Q: What does r2SCAN-D4/SMD//B3LYP-D4 give for the breaking of the zinc–oxygen bond by aqueous H2PO4⁻ in the Zn(OH)(H2O)2–OZn(OH)(H2O)2 cluster model of indium, gallium, zinc or tin oxide (for example IGZO or ITO) (3 additional explicit waters, etchant concentration 1 mol/L, via initial coordination of the entering group to the metal) (remark: this method missed its lab check; the change with temperature is unreliable; the metal has fewer neighbors than in many solids, so may react far more easily than its film; the metal may hold too few waters; ωB97M-V's barriers on metals are below measured ones; forms with a further bridge, which can be much lower, were left out)?
A: The log10 of the Eyring rate per bond in s⁻¹ (80 °C, 1 mol/L of etchant) is 9.0 and the log10 of the Eyring rate per bond in s⁻¹ (160 °C, 1 mol/L of etchant) is 9.7.

Task: estimate the LC-ωPBE-D3(BJ)/SMD//B3LYP-D4 result for the Si–N bond-breaking step in wet etching of silicon nitride by aqueous HF2⁻ (Si(OH)-NH at one corner of a Si4(NH)6 cage cluster, H at the others) (explicit solvation by 3 extra waters, 1 molar etchant, direct channel, not via an adduct) (remark: this method missed its lab check; the change with temperature is unreliable; ωB97M-V's Si-N barriers are far below those from measured etch rates).
Answer: log10 of the Eyring rate per bond in s⁻¹ (80 °C, 1 mol/L of etchant) 6.3

Q: What does DLPNO-CCSD(T)/CBS//B3LYP-D4 plus ωB97M-V/SMD solvation give for the aqueous cleavage of the Si-O bond of Si(NH2)3-OSiH3 (a cluster model of silicon oxynitride) by F⁻ (3 further explicit waters, etchant at 1 mol/L, associative path) (remark: this method missed its lab check; the change with temperature is unreliable)?
A: The log10 of the Eyring rate per bond in s⁻¹ (80 °C, 1 mol/L of etchant) is 0.4.

Q: What does PBE0-D3(BJ)/SMD//B3LYP-D4 give for the Si-O bond-breaking step for hydridosilsesquioxane (cluster model SiH2(OH)-OSiH3) reacting with the HF/H3O⁺ pair in water (extra explicit H2O: 3, etchant: 1 mol/L, preassociated, mechanism: associative) (remark: this method missed its lab check; the change with temperature is unreliable)?
A: The log10 of the Eyring rate per bond in s⁻¹ (80 °C, 1 mol/L of preassociated etchant) is 2.4.

Task: estimate the r2SCAN-D4/SMD//B3LYP-D4 result for the reaction GeH2(GeH3)-GeH3 + H2O (Ge-Ge cleavage, aqueous, Ge cluster model) (adduct-free direct route in pure H₂O, 3 explicit waters in addition to the reactants) (remark: this method missed its lab check; the change with temperature is unreliable; rough, as its top isn't a saddle; ωB97M-V's barriers for Ge and SiGe are far above those from measured etch rates).
Answer: log10 of the Eyring rate per bond in s⁻¹ (80 °C, in pure water) -13.5 and log10 of the Eyring rate per bond in s⁻¹ (160 °C, in pure water) -9.9

Q: What does r2SCAN-D4/SMD//B3LYP-D4 give for the wet-etch reaction in which aqueous NH2O⁻ breaks the Si-Si bond of silicon modeled as a SiH2(SiH3)-SiH3 cluster (1 M etchant, 3 more waters treated explicitly, associative channel) (remark: this method missed its lab check; the change with temperature is unreliable)?
A: The log10 of the Eyring rate per bond in s⁻¹ (80 °C, 1 mol/L of etchant) is 1.9.

Q: What does DLPNO-CCSD(T)/CBS//B3LYP-D4 plus ωB97M-V/SMD solvation give for the aqueous cleavage of the Si-C bond of Si(OH)3-CH2OH (a cluster model of a low-k film, as made or after a plasma) by HF2⁻ (1 M etchant, 3 more waters treated explicitly, associative channel) (remark: this method missed its lab check; the change with temperature is unreliable; B3LYP-D4 and ωB97M-V disagree, so the saddle may be misplaced)?
A: The log10 of the Eyring rate per bond in s⁻¹ (80 °C, 1 mol/L of etchant) is -8.6.

Task: estimate the r2SCAN-D4/SMD//B3LYP-D4 result for the oxidative attack of aqueous HO2⁻ on the Si–Sn bond of the SiF3–SnH3 cluster model of SiGeSn (reactants plus 3 explicit H2O, etchant conc. 1 M, multistep oxidative route) (remark: this method missed its lab check; the change with temperature is unreliable; B3LYP-D4 and ωB97M-V disagree, so the saddle may be misplaced).
Answer: log10 of the Eyring rate per bond in s⁻¹ (80 °C, 1 mol/L of etchant) 6.6

Task: estimate the ωB97M-V/C-PCM//B3LYP-D4 result for the breaking of the Hf-O bond in a cluster model of HfO2, Hf(OH)3-OHf(OH)3, on reaction with H3PO4 in the aqueous phase (3 additional explicit waters, etchant concentration 1 mol/L, via initial coordination of the entering group to the metal) (remark: this method missed its lab check; the change with temperature is unreliable; a lower path may exist; the metal has fewer neighbors than in many solids, so may react far more easily than its film; the metal may hold too few waters; ωB97M-V's barriers on metals are below measured ones; forms with a further bridge, which can be much lower, were left out).
Answer: log10 of the Eyring rate per bond in s⁻¹ (80 °C, 1 mol/L of etchant) 2.4 and log10 of the Eyring rate per bond in s⁻¹ (160 °C, 1 mol/L of etchant) 4.4

Task: estimate the r2SCAN-D4/SMD//B3LYP-D4 result for Al silicate Al-O bond cleavage by HBr (Al(OH)2(H2O)-OSi(OH)3 cluster, water as solvent) (3 additional explicit water molecules, 1 M preassociated etchant, incoming ligand binds to the metal first) (remark: this method missed its lab check; the change with temperature is unreliable; the metal has fewer neighbors than in many solids, so may react far more easily than its film; the metal may hold too few waters; ωB97M-V's barriers on metals are below measured ones; forms with a further bridge, which can be much lower, were left out).
Answer: log10 of the Eyring rate per bond in s⁻¹ (80 °C, 1 mol/L of preassociated etchant) 4.0

Q: What does PBE0-D3(BJ)/SMD//B3LYP-D4 give for the aqueous Si–Ge oxidation reaction between H2O2 and the SiH2(OH)–Ge(GeH3)3 molecular cluster model of SiGe (reactants plus 3 explicit H2O, etchant conc. 1 M, multistep oxidative route) (remark: this method missed its lab check; the change with temperature is unreliable; ωB97M-V's barriers for Ge and SiGe are far above those from measured etch rates)?
A: The log10 of the Eyring rate per bond in s⁻¹ (80 °C, 1 mol/L of etchant) is -0.2.

Task: estimate the ωB97M-V/C-PCM//B3LYP-D4 result for the breaking of the Si-O bond in a cluster model of SiO2, Si(OH)3-OSiH3, on reaction with HF2⁻ in the aqueous phase (no further explicit waters, etchant at 1 mol/L, associative path) (remark: this method missed its lab check; the change with temperature is unreliable; with so few waters the separated reactants lie too high, so the etchant seems too reactive).
Answer: log10 of the Eyring rate per bond in s⁻¹ (80 °C, 1 mol/L of etchant) 7.0

Q: What does DLPNO-CCSD(T)/CBS//B3LYP-D4 plus ωB97M-V/SMD solvation give for OH⁻-mediated Si–N bond breaking in the Si(NHSiH3)(NH2)2-NH2 cluster model of silicon nitride in water (1 M etchant, 3 more waters treated explicitly, associative channel) (remark: this method missed its lab check; the change with temperature is unreliable; ωB97M-V's Si-N barriers are far below those from measured etch rates)?
A: The log10 of the Eyring rate per bond in s⁻¹ (80 °C, 1 mol/L of etchant) is 1.4.

Q: What does r2SCAN-D4/SMD//B3LYP-D4 give for the wet-etch step in which aqueous HF2⁻ and NH4⁺ together break the Si-O bond of the SiO2 model Si(OSiH3)3-OH (extra explicit H2O: 3, etchant: 1 mol/L, preassociated, mechanism: associative) (remark: this method missed its lab check; the change with temperature is unreliable)?
A: The log10 of the Eyring rate per bond in s⁻¹ (80 °C, 1 mol/L of preassociated etchant) is 4.1.

Q: What does ωB97M-V/C-PCM//B3LYP-D4 give for the aqueous cleavage of the Si-Si bond of Si(OH)3-SiH2OH (a cluster model of silicon) by OH⁻ (3 further explicit waters, etchant at 1 mol/L, associative path) (remark: this method missed its lab check; the change with temperature is unreliable)?
A: The log10 of the Eyring rate per bond in s⁻¹ (80 °C, 1 mol/L of etchant) is 6.4.

Q: What does PBE0-D3(BJ)/SMD//B3LYP-D4 give for OH⁻-mediated Si–N bond breaking in the Si(NH2)2(OH)-NH2 cluster model of silicon nitride in water (1 M etchant, 3 more waters treated explicitly, associative channel) (remark: this method missed its lab check; the change with temperature is unreliable; ωB97M-V's Si-N barriers are far below those from measured etch rates)?
A: The log10 of the Eyring rate per bond in s⁻¹ (80 °C, 1 mol/L of etchant) is 1.3.

Task: estimate the LC-ωPBE-D3(BJ)/SMD//B3LYP-D4 result for OH⁻-mediated Si–N bond breaking in the Si(NH2)(OH)2-NHSiH3 cluster model of silicon nitride in water (1 M etchant, 3 more waters treated explicitly, associative channel) (remark: this method missed its lab check; the change with temperature is unreliable; probably overstates the barrier, as another protonated group would leave first; ωB97M-V's Si-N barriers are far below those from measured etch rates).
Answer: log10 of the Eyring rate per bond in s⁻¹ (80 °C, 1 mol/L of etchant) 3.7

Task: estimate the ωB97M-V/C-PCM//B3LYP-D4 result for the aqueous cleavage of the Si-O bond of Si(OH)2-O in the ring Si(OH)2O(SiH2O) (a cluster model of strained SiO2) by HF with H3O⁺ (extra explicit H2O: 3, etchant: 1 mol/L, preassociated, mechanism: associative) (remark: this method missed its lab check; the change with temperature is unreliable).
Answer: log10 of the Eyring rate per bond in s⁻¹ (80 °C, 1 mol/L of preassociated etchant) 5.6

Q: What does r2SCAN-D4/SMD//B3LYP-D4 give for aqueous acid attack by H3O⁺ on cluster-modeled SiO2 (Si(OSiH3)2Cl-OSiH3) with hydrolytic Si-O bond rupture (1 M etchant, 3 more waters treated explicitly, associative channel) (remark: this method missed its lab check; the change with temperature is unreliable; a lower path may exist; probably too high, as the hydronium must stay beside the bond)?
A: The log10 of the Eyring rate per bond in s⁻¹ (80 °C, 1 mol/L of etchant) is -6.1 and the log10 of the Eyring rate per bond in s⁻¹ (160 °C, 1 mol/L of etchant) is -4.5.

Q: What does PBE0-D3(BJ)/SMD//B3LYP-D4 give for water attack on Si(SiH3)3-H (a cluster analogue of silicon) with Si–H bond rupture in aqueous media (3 additional explicit water molecules, pure water, associative mechanism) (remark: this method missed its lab check; the change with temperature is unreliable)?
A: The log10 of the Eyring rate per bond in s⁻¹ (80 °C, in pure water) is -7.9 and the log10 of the Eyring rate per bond in s⁻¹ (160 °C, in pure water) is -5.6.

Q: What does LC-ωPBE-D3(BJ)/SMD//B3LYP-D4 give for aqueous Si-Ge scission with F⁻ as the etching species (SiH(GeH3)(OH)-GeH3 cluster for SiGe) (1 M etchant, 3 more waters treated explicitly, associative channel) (remark: this method missed its lab check; the change with temperature is unreliable; ωB97M-V's barriers for Ge and SiGe are far above those from measured etch rates)?
A: The log10 of the Eyring rate per bond in s⁻¹ (80 °C, 1 mol/L of etchant) is 2.1.

Task: estimate the LC-ωPBE-D3(BJ)/SMD//B3LYP-D4 result for the aqueous Si–Ge oxidation reaction between H2O2 and the SiF3–GeH3 molecular cluster model of SiGe (reactants plus 3 explicit H2O, etchant conc. 1 M, multistep oxidative route) (remark: this method missed its lab check; the change with temperature is unreliable; ωB97M-V's barriers for Ge and SiGe are far above those from measured etch rates).
Answer: log10 of the Eyring rate per bond in s⁻¹ (80 °C, 1 mol/L of etchant) -0.3

Q: What does ωB97M-V/C-PCM//B3LYP-D4 give for Si nitride Si-N scission by H3PO4 (Si(NH2)2F-NH2 cluster, aqueous phase) (1 M etchant, 3 more waters treated explicitly, associative channel) (remark: this method missed its lab check; the change with temperature is unreliable; ωB97M-V's Si-N barriers are far below those from measured etch rates)?
A: The log10 of the Eyring rate per bond in s⁻¹ (80 °C, 1 mol/L of etchant) is 7.7 and the log10 of the Eyring rate per bond in s⁻¹ (160 °C, 1 mol/L of etchant) is 8.2.

Task: estimate the DLPNO-CCSD(T)/CBS//B3LYP-D4 plus ωB97M-V/SMD solvation result for the aqueous-phase reaction of HF, aided by H3O⁺, with the silicon nitride model compound Si(OH)3-NHSiH3 to break the Si–N bond (extra explicit H2O: 3, etchant: 1 mol/L, preassociated, mechanism: associative) (remark: this method missed its lab check; the change with temperature is unreliable; ωB97M-V's Si-N barriers are far below those from measured etch rates).
Answer: log10 of the Eyring rate per bond in s⁻¹ (80 °C, 1 mol/L of preassociated etchant) 6.5

Task: estimate the LC-ωPBE-D3(BJ)/SMD//B3LYP-D4 result for aqueous-phase rupture of the Si–O linkage by H3PO4 in SiF3-OAs(OH)2 (a cluster mimicking oxide doped with arsenic) (1 M etchant, 3 more waters treated explicitly, associative channel) (remark: this method missed its lab check; the change with temperature is unreliable).
Answer: log10 of the Eyring rate per bond in s⁻¹ (80 °C, 1 mol/L of etchant) 4.5 and log10 of the Eyring rate per bond in s⁻¹ (160 °C, 1 mol/L of etchant) 3.9

Task: estimate the r2SCAN-D4/SMD//B3LYP-D4 result for the aqueous cleavage of the Si-O bond of Si(CH3)3-OSiH3 (a cluster model of a low-k organosilicate) by HF with acetic acid (3 further explicit waters, etchant at 1 mol/L, its parts already together, direct path with no adduct) (remark: this method missed its lab check; the change with temperature is unreliable).
Answer: log10 of the Eyring rate per bond in s⁻¹ (80 °C, 1 mol/L of preassociated etchant) -2.3

Task: estimate the PBE0-D3(BJ)/SMD//B3LYP-D4 result for the aqueous cleavage of the Y-O bond of YCl2(H2O)-OY(OH)2(H2O) (a cluster model of Y2O3) by OH⁻ (3 further explicit waters, etchant at 1 mol/L, hydrolysis) (remark: this method missed its lab check; the change with temperature is unreliable; rough, as its top isn't a saddle; the metal has fewer neighbors than in many solids, so may react far more easily than its film; the metal may hold too few waters; ωB97M-V's barriers on metals are below measured ones; forms with a further bridge, which can be much lower, were left out).
Answer: log10 of the Eyring rate per bond in s⁻¹ (80 °C, 1 mol/L of etchant) 6.5

Q: What does PBE0-D3(BJ)/SMD//B3LYP-D4 give for the reaction of the OH⁻ ion with Ge(SiH3)2F-H (a cluster model of SiGe) in water that breaks the Ge-H bond (1 M etchant, 3 more waters treated explicitly, associative channel) (remark: this method missed its lab check; the change with temperature is unreliable; ωB97M-V's barriers for Ge and SiGe are far above those from measured etch rates)?
A: The log10 of the Eyring rate per bond in s⁻¹ (80 °C, 1 mol/L of etchant) is -1.5.

Q: What does PBE0-D3(BJ)/SMD//B3LYP-D4 give for Si(OSiH3)2(CH3)–OSiH3 + H3O⁺(aq) (Si–O acid hydrolysis, low-k OSG cluster model) (1 M etchant, 3 more waters treated explicitly, associative channel) (remark: this method missed its lab check; the change with temperature is unreliable; probably too high, as the hydronium must stay beside the bond)?
A: The log10 of the Eyring rate per bond in s⁻¹ (80 °C, 1 mol/L of etchant) is -3.1 and the log10 of the Eyring rate per bond in s⁻¹ (160 °C, 1 mol/L of etchant) is -2.0.

Task: estimate the r2SCAN-D4/SMD//B3LYP-D4 result for the aqueous oxidation of the Ge-H bond of Ge(SiH3)(OH)2-H (a cluster model of SiGe) by H2O2 (3 further explicit waters, etchant at 1 mol/L, one-step oxidation) (remark: this method missed its lab check; the change with temperature is unreliable; B3LYP-D4 and ωB97M-V disagree, so the saddle may be misplaced; ωB97M-V's barriers for Ge and SiGe are far above those from measured etch rates).
Answer: log10 of the Eyring rate per bond in s⁻¹ (80 °C, 1 mol/L of etchant) -0.4

Q: What does PBE0-D3(BJ)/SMD//B3LYP-D4 give for the aqueous cleavage of the Si-C bond of Si(OH)3-CH2OH (a cluster model of a low-k film, as made or after a plasma) by acid hydrolysis with H3O⁺ (3 further explicit waters, etchant at 1 mol/L, dissociative path) (remark: this method missed its lab check; the change with temperature is unreliable; probably too high, as the hydronium must stay beside the bond)?
A: The log10 of the Eyring rate per bond in s⁻¹ (80 °C, 1 mol/L of etchant) is -15.0 and the log10 of the Eyring rate per bond in s⁻¹ (160 °C, 1 mol/L of etchant) is -11.7.

Task: estimate the LC-ωPBE-D3(BJ)/SMD//B3LYP-D4 result for the aqueous cleavage of the Si-H bond of SiH(SiH3)2-H (a cluster model of silicon) by OH⁻ (1 further explicit water, etchant at 1 mol/L, associative path) (remark: this method missed its lab check; the change with temperature is unreliable; with so few waters the separated reactants lie too high, so the etchant seems too reactive).
Answer: log10 of the Eyring rate per bond in s⁻¹ (80 °C, 1 mol/L of etchant) 4.6